Computed values

We ran vdW-DF on a free-standing 2D crystal of InSbSiTe₄ (using the InSbGeTe₄ cell parameters) (remark: doubtful) and found that its ionization potential is 4.5 eV.
We ran PBEsol on cubic perovskite TaNaO₃ and found that its density ρ is 6.791 g/cm³, its nearest-neighbor distance averaged over all atoms is 2.138 Å, its a-axis lattice constant is 3.949 Å and its average of the 12 shortest interatomic distances from the Na site is 2.793 Å. As measured, TaNaO3 (Pm-3m) has a = 3.888 Å (cubic perovskite type). As measured, TaNaO3 (Pnma) has a density of 7.127 g/cm³ (single crystal).